compound	symmetry	system	theory	remark	result
non-crystalline In–Ga–Zn oxide with [In]:[Ga]:[Zn] = 1:4:1	-	O atom (neighbours Ga at 1.80 Å (which has 3 O), Ga at 1.95 Å (5 O), Zn at 1.95 Å (4 O); 2.7 Å from the defect) at an O vacancy (charge +2; the missing O was bonded to 1 In, 1 Ga and 1 Zn; nearest metals Ga at 2.4 Å, Zn at 2.6 Å, In at 2.6 Å, Ga at 2.8 Å and Ga at 2.9 Å)	DFT (r2SCAN)	such values missed their lab check; a learned potential made the glass	¹⁷O quadrupolar coupling constant C_Q 6.64 MHz; electric-field-gradient (EFG) asymmetry η 0.48
Si	-	Ge–N defect pair (Ge_{Si}–N_{Si}), net magnetization 0 μB (q = +1), 1 μB (q = 0)	HISS	-	ΔQ (+1/0) 4.30 amu^½ Å; maximum ionic displacement between the +1 and 0 charge states 0.48 Å
reaction of Mo(NH2)F5 with NH3 to form Mo(NH2)2F4 and HF in the gas phase	-	-	ωB97M-V//ωB97X-D3(BJ)	-	Eckart tunneling correction factor for the highest transition state at 100 °C 1; Eckart tunneling correction factor for the highest transition state at 200 °C 1; Eckart tunneling correction factor for the highest transition state at 300 °C 1; Eckart tunneling correction factor for the highest transition state at 400 °C 1
PtSi	Pnma	free-standing 1.68 nm thick (100) film, 24 atomic layers, both faces Si-terminated and cut 0.96 Å above the next Pt layer, 300 K, current along [010]	DFT (r2SCAN)	not checked against measurements	width-normalized ballistic conductance 7.51 G₀/nm; conductance per unit cross-section in the ballistic limit 0.345 ×10¹⁵ S/m²; per-area ballistic conductance ratio (G/A)/(G/A)_bulk 0.805; electrical conductivity normalized to the bulk value for the same constant relaxation time 0.682
O vacancy with added H and OH near the interface of SiO2 on Si(001) (model 2)	-	0.8 Å from interface 1 on the Si side	hybrid DFT (HSE06)	one site in one model; its rebonding leaves an atom further out short of a bond	total spin moment in charge state -1 1 μ_B; maximum Hirshfeld spin moment on a single atom (Si), charge state -1 0.52 μ_B
CH3OH* → CH3O* + H* step on the (10-15) facet of Ru precovered with 1.2 DMBD per nm²	-	1.69 nm² cell, dmbd: 2,3-dimethylbutadiene	optB88-vdW//rev-vdW-DF2	the same calculation in rev-vdW-DF2 missed its lab check on clean surfaces' barriers; any barrier to entering the layer is left out	ETS − E(gas-phase reactant) -0.52 eV
a-InZnO (In:Zn = 5:1)	-	In atom (neighbours O at 2.14, 2.19, 2.23, 2.27 and 2.50 Å; H at 1.79 Å; nearest metal In at 3.30 Å; 1.79 Å from the defect) at interstitial H (charge -1; as H on metal; nearest metals In at 1.8 Å, In at 2.2 Å, In at 2.8 Å, In at 3.0 Å and In at 3.3 Å)	LAK ΔSCF on r2SCAN geometries	not checked against measurements; a learned potential made the glass; the structure isn't a minimum in HSE06; usually not the lowest form at this charge; without the cell's charged background, about 0.2 eV higher per unit of positive charge	In 3d binding energy relative to the average for indium in the defect-free film -0.09 eV
bare GaAs(110)	-	C atom (in CH3; bonded to 3 H, and to Ga of the surface) of the adsorbed product of the step AlMe3 → AlMe2* + Me*, coverage 0.74 per nm²	r2SCAN ΔSCF on r2SCAN+rVV10 geometries	its lab check passed, but had no case like this; the product may have lower forms	C 1s core-level binding energy (CLBE, from the surface's pre-adsorption vacuum level, aligned to one measured peak) 287.95 eV
SiCl2N(CH3)2 adsorbed on the Si-terminated Mo5Si3(110) surface	-	-	RPBE//rev-vdW-DF2	the same calculation in rev-vdW-DF2 missed its lab check	E_form relative to CH4, NH3, SiH4, HCl and H2 gases 0.52 eV
alpha-Al2O3	R-3c	interstitial Mo, net spin 1 μB at charge +1 and 0 μB at charge 0	hybrid DFT (HSE06)	-	donor level (+1/0) above Ev 6.00 eV; donor level (+1/0) below Ec 2.12 eV
B- and P-doped silica glass with B:P:Si = 3:2:14 (simulated as Si28B6P4O75)	-	reaction P=O + HCl → P(Cl)-OH of one molecule with one P=O bond, at one 1.46 Å bond picked as typical, with the attacked P bonded to 4 O, and the double bond's O to 1 P	PBE0-D3(BJ) on r2SCAN+rVV10 geometries	the same calculation in r2SCAN+rVV10 missed its lab check on reaction energies; the glass is a bond-switching model; the molecule splits at another bond first	product-state energy with the free molecule plus empty glass as the zero of energy (negative = more stable) 0.89 eV
monoclinic ZrO2	-	Sc–H defect pair (Sc_{Zr}–H_{i}), minimum-energy configuration at every charge state	DFT (r2SCAN)	the pair may not be bound; not checked against measurements	minimum principal component of the elastic dipole tensor, charge state -2, Fermi level at the valence band maximum (positive for expansion) -2.1 eV; middle principal elastic dipole moment at charge -2, Fermi level at VBM (sign convention: positive expands the crystal) 2.4 eV; maximum principal elastic dipole, charge -2, EF − E_VBM = 0 (positive for expansion) 12.3 eV
reaction of [Sn(H2PO4)(OH)3(H2O)2] with H3PO4 in water to give [Sn(H2PO4)2(OH)2(H2O)2] and H2O	-	ligand, in any protonation state: phosphate	LC-ωPBE-D3(BJ)/SMD//B3LYP-D4 with no outer waters	not checked against measurements, and ωB97M-V/SMD's mean absolute error on binding constants is 9.3 log units	log Keq at 25 °C 9.6
InGaZnO4 (amorphous, low density, 4.75 g/cm³)	-	O atom (bonded to 2 Ga and 1 Zn; 3.61 Å from the defect) at an O vacancy with one H 4.3 Å away (charge +1; as H on metal; the missing O was bonded to 2 In and 1 Ga; the metals nearest to the vacant site are Ga at 1.9 Å, In at 2.4 Å, In at 2.9 Å, Zn at 3.3 Å and Zn at 4.0 Å)	DFT (r2SCAN)	not checked against measurements; a learned potential made the glass; without the cell's charged background, about 0.2 eV higher per unit of positive charge; with the core hole its sign may differ	initial-state contribution to the O 1s binding energy shift from the average over O atoms in the defect-free film 0.51 eV; ΔEB(O 1s, initial state) with respect to the same site in the defect-free cell -0.04 eV
Si0.5Ge0.5(100) fully covered by OH–Si–Ge–H dimers, with the adsorbates on alternating sides of the row	-	etch step (*GeH)(*Si)2Si(OH) + HF(g) + HF(g) → (*GeH)(*Si)SiF(OH) + *SiH + HF(g) (HF breaking the Si-Si back bond, with a second HF as the proton's relay), silicon atom with starting bonds of 1.66 Å to oxygen, 2.35 and 2.36 Å to silicon and 2.47 Å to germanium, losing the 2.35 Å bond, 1.22 nm² simulation cell	transition-state theory on HSE06-D3(BJ)//r2SCAN+rVV10	r2SCAN+rVV10 missed its lab check on barriers; one random arrangement of the alloy	log10 of the rate constant in s⁻¹ for reaction from the adsorbed state at 25 °C -13.2; log10 of the rate constant in s⁻¹ for reaction from the adsorbed state at 250 °C -2.2; log10 of the rate constant in s⁻¹ for reaction from the adsorbed state at 600 °C 3.7
substitutional Ge at the Si site 2.6 Å below the Si/Ti-terminated Ti5Si3(0001) surface	-	-	BEEF-vdW on rescaled rev-vdW-DF2 geometries	the same calculation in rev-vdW-DF2 missed its lab check on pure metals; reference state: run without spin, though it may be magnetic	segregation energy ΔE_seg referenced to a like site 5.1 Å beneath the surface (negative values favour this site) 0.01 eV
polar Pca2₁ phase of Hf0.5Zr0.5O2 with 6.25 cat.% Y and 6.25 cat.% P	-	fully relaxed Hf14Zr14Y2P2O64 supercell, one special quasi-random structure	r2SCAN+rVV10	-	mean static relative permittivity at constant strain 23.2; κ along the long axis a (static, fixed strain) 20.0; clamped static relative permittivity along b 23.3; static dielectric constant parallel to the polarization axis c at constant strain 26.4
the reaction PtF6(g) + Al(CH3)3(g) → Pt(s) + AlF3(g) + 3 CH3F(g)	-	-	rev-vdW-DF2	this method missed its lab check, putting depositions too far uphill	electronic reaction energy ΔEr -10.98 eV; free energy change of the reaction at 200 °C, 1 bar of each gas -11.98 eV; free energy change of the reaction at 300 °C, 1 bar of each gas -12.20 eV; free energy change of the reaction at 400 °C, 1 bar of each gas -12.42 eV
non-crystalline In–Ga–Zn oxide with [In]:[Ga]:[Zn] = 2:1:1	-	O atom (neighbours Zn at 1.98 Å (which has 5 O), In at 2.07 Å (6 O), In at 2.08 Å (4 O); 2.6 Å from the defect) at an O vacancy with one H 3.4 Å away (charge 0; as H on metal; the missing O was bonded to 3 In and 1 Zn; the metals nearest to the vacant site are Ga at 1.7 Å, In at 1.8 Å, In at 2.3 Å, Zn at 2.9 Å and In at 3.6 Å)	LAK on r2SCAN geometries	a learned potential made the glass; this form is never the stable one in HSE06	atomic s spin population ρs in the PAW sphere 0.006 electrons; p-orbital spin population in the atom's PAW sphere 0.063 electrons
gaseous PH2(OSiMe3)	-	name: (trimethylsiloxy)phosphine	binary-encounter-Bethe (BEB) theory on G0W0 levels//ωB97X-D3(BJ)	not checked against measurements	electron-impact ionization rate constant (Maxwellian EEDF, Te = 2 eV) 4e-16 m³/s; electron-impact ionization rate constant (Maxwellian EEDF, Te = 3 eV) 3.5e-15 m³/s; electron-impact ionization rate constant (Maxwellian EEDF, Te = 5 eV) 2.4e-14 m³/s; electron-impact ionization rate constant (Maxwellian EEDF, Te = 10 eV) 1.3e-13 m³/s
an O vacancy with added NH near the interface of amorphous HfO2 on amorphous SiO2	-	0.3 Å into the amorphous HfO2 from interface 1	hybrid DFT (HSE06)	one site in one model; a metastable level; includes a wider rearrangement of the stack; this method missed its lab check	Et − Ev (-1/-2), a-HfO2 3.89 eV
non-crystalline In–Ga–Zn oxide with [In]:[Ga]:[Zn] = 1:3:6	-	Zn atom (bonded to 5 O at 1.98 to 2.35 Å), defect-free, melt-quenched sample 5	DFT (r2SCAN)	such values missed their lab check; a learned potential made the glass	QCC C_Q for Zn-67 32.4 MHz; electric-field-gradient (EFG) asymmetry η 0.10
bixbyite Y2O3	-	Sn substituting for Y, Y sublattice position coordinated by 6 O atoms, mean separation 2.28 Å, total spin magnetization 0 μB (charge state -1), 1 μB (charge state -2)	DFT (r2SCAN)	one charge is never the lowest (negative U); this method missed its lab check	double acceptor level (-1/-2) above Ev 4.64 eV; double acceptor level (-1/-2) below Ec 0.03 eV
gas-phase ion-pair formation e⁻ + Co(CO)(NO)(NMe3) → Co(CO)(NMe3)⁺ + NO⁻ + e⁻	-	-	B2GP-PLYP-D3(BJ)//ωB97X-D3(BJ)	not checked against measurements	reaction threshold energy from thermochemistry at 0 K 6.44 eV
amorphous In-Ga oxide (In:Ga = 3:1)	-	Ga atom (bonded to 4 O; 3.95 Å from the defect) at interstitial H (charge +1; as a hydroxyl; nearest metals Ga at 2.4 Å, In at 2.6 Å, In at 2.7 Å, In at 3.4 Å and In at 3.6 Å)	HSE06 on r2SCAN geometries	such values missed their lab check; a learned potential made the glass; the sign means little, as η is near 1	C_Q(⁷¹Ga) -19.9 MHz
a-InGaO (In:Ga = 1:1)	-	O atom (bonded to 2 In and 1 Ga; 2.83 Å from the defect) at an O vacancy holding one H (charge -1; as H on metal; the missing O was bonded to 1 In and 2 Ga; nearest metals Ga at 1.7 Å, In at 2.0 Å, Ga at 3.0 Å, Ga at 3.5 Å and Ga at 3.5 Å)	HSE06 on r2SCAN geometries	such values missed their lab check; a learned potential made the glass; it may ionize in a larger cell; metals trap two of the electrons, and in HSE06 such forms are almost never as stable as charge +1; includes a lasting rearrangement of the glass	¹⁷O quadrupolar coupling constant C_Q 6.04 MHz
TS for the homogeneous vapor-phase exchange of ligands that converts SnH2Cl2 and SiH4 into SnH3Cl and SiH3Cl	-	singlet PES	ωB97X-D3(BJ)	-	bond-forming Si···Cl distance 2.42 Å; MBO of the forming Si–Cl bond 0.58
monoclinic HfO2	P21/c	Ca on Hf's site next to N on O's site, in its lowest form at each charge	hybrid DFT (HSE06)	not checked against measurements	relaxation volume ΔV_rel of the 0 charge state 6.4 Å³
Si(001)/SiO2/ZrO2 stack	-	Zr atom (bonded to 5 O at 1.98 to 2.20 Å; 8.6 Å from the defect's centre; 0.7 Å into the amorphous SiO2 from the SiO2/ZrO2 interface nearest the channel's upper face) at interstitial H (charge +1; 0.9 Å into the Si from the Si/SiO2 interface at the channel's upper face) in a stack	PBEsol ΔSCF on HSE06 geometries	atoms' shifts narrowly missed their lab check; one small model of the interface; a final state kept from drawing electrons into an empty level; includes this model's interface dipole	Zr 3d XPS peak shift toward higher binding energy from the average position inside the amorphous ZrO2 before the defect is introduced 0.68 eV; initial-state component of the Zr 3d binding-energy shift, referenced to the average peak position inside the pristine a-ZrO2 0.41 eV; final-state relaxation component of the zirconium 3d photoemission shift from the average line inside the amorphous ZrO2 before the defect is introduced 0.27 eV
extra O atom at an interstitial site near the amorphous HfO2/amorphous In2O3 interface	-	on the amorphous HfO2 side of interface 2 at 0.3 Å, 1 Hf + 2 O neighbours in the +2 state and 3 Hf in the -2 state, Fermi level at the valence-band maximum of amorphous In2O3, isolated O2 molecules as reservoir	DFT (r2SCAN)	one site in one model; not converged with the cell's size; its depth differs with its charge; not checked against measurements	defect formation energy E_f for q = -1 1.78 eV
reaction Ir(MeCp)(cod)* → Ir(cod)* + (MeCp)* on Ir(211) precovered with 7.7 O per nm²	-	1.82 nm² cell, cod: 1,5-cyclooctadiene	RPBE//rev-vdW-DF2	it binds differently on the clean surface	transition-state destabilization relative to the clean surface, both energies referenced to the gas (positive = less stable) 2.62 eV
fluorine-terminated bixbyite-type In2O3(111) with a F surface density of 3.4 nm⁻²	-	ligand transfer F* + AlH(CH3)2 → H* + AlF(CH3)2, which hands H to a top In atom (originally bonded to 3 O and 3 F), A = 1.78 nm² per surface cell	transition-state theory on ωB97M-V//r2SCAN+rVV10	r2SCAN+rVV10 missed its lab check on barriers; a higher saddle may lie on the way; a lower path may exist; the barrier may be largely the molecule's release from another site; the products lie above the transition state; the reagent may bind far more strongly at the surface's O	log10 of the rate constant (s⁻¹) from the adsorbed state at 150 °C -0.5; log10 of the rate constant (s⁻¹) from the adsorbed state at 250 °C 2.2; log10 of the rate constant (s⁻¹) from the adsorbed state at 350 °C 4.0